AlCo6Si [P4/mmm], neutral cobalt-site vacancy (next to 4 Al and 8 Co), 32 atoms/cell / HSE06 (remark: doubtful: the cells may be in different spin or electronic states, so their differences needn't come from the stated change) / electronic density of states near the Fermi level (within about 0.4 eV): 0.196 states/eV per atom / spin polarisation near the Fermi level: 34.28 % / total spin magnetic moment of the cell: 36.75 Bohr magnetons / largest single-site spin moment (m_max): 2.112 Bohr magnetons